Simulation summary

With rev-vdW-DF2, we obtain for ZrHf₃Se₁₂ [Cm, #8] (remark: doubtful: it includes the strain energy of another functional's geometry) an energy of mixing from HfSe3 and ZrSe3 in the P21/m structure of 0.085 meV/atom.